Calculated properties

r²SCAN predicts that the (010) surface of VO2 in C2 has a surface energy γ of 0.83 J/m².
r2SCAN+rVV10 predicts that TiGeTe6 in C2/m has a calculated Kane energy parameter of the lowest vertical band-to-band transition of 0.94 eV and a calculated offset of the absorption edge above E$_{g}$ of 0.26 eV.